DFT results

With DFT-r2SCAN, we obtain for a 2D sheet of InS a hole effective mass (harmonic mean over directions) of 3.898 mₑ.